Simulation summary

According to DFT-LDA, monoclinic Mg3SSe2 in Cc, monoclinic has an electron effective mass m* of 0.19 m₀.
According to DD-PBE0, a Cl_O center (site 3 of 5) in monoclinic ZnMoO4 in C2/m, monoclinic (1 out of 16) has a theoretical maximum bandgap in the neighbourhood of the Fermi energy of 3.604 eV, a theoretical occupied-unoccupied gap of 3.604 eV, a net spin magnetization integrated over the cell of 1 μB and a maximum spin magnetic moment on a single atom of 0.502 μB. In the lab, undoped ZnMoO4 (wolframite, P2/c) shows a band gap of 3.22 eV.
According to r²SCAN+rVV10, the monoclinic MnCO3 (001) surface in P2/c, monoclinic (film thickness 11.6 Å) (remark: not the ground state) has a conduction band minimum below the vacuum level of 2.57 eV.
At the DFT (PBEsol) level, Mo substituting for Ta in TaCo3 in I4/mmm (12.5% Mo) shows a near-Fermi-level density of states (DOS, window half-width ≈ 0.4 eV) of 1.212 states/eV per atom, a spin polarisation in the vicinity of the Fermi level of -24.82 %, a net spin magnetization integrated over the cell of 15.26 μB and a maximum spin magnetic moment on a single atom of 0.913 μB.
According to DFT (r2SCAN), tetragonal Ca2AuGa in P4/mmm, tetragonal (remark: without LO-TO splitting) has a highest Γ-point phonon frequency of 193 1/cm.
At the DFT (r2SCAN) level, monoclinic Zr4MoW3Si4 in C2/m, monoclinic shows an E_f of -0.63 eV/atom.
At the DFT (PBEsol) level, cubic YbGa in Pm-3m, cubic (remark: doubtful: two programs disagree under PBEsol) shows a bulk elastic modulus of 47 GPa.
At the HSE12 level, a neutral Se vacancy (site 2 of 4) in HfZr2TaSe8 in P2/m (24-atom cell) shows a near-Fermi-level density of states (DOS, window half-width ≈ 0.4 eV) of 0.187 states/eV per atom.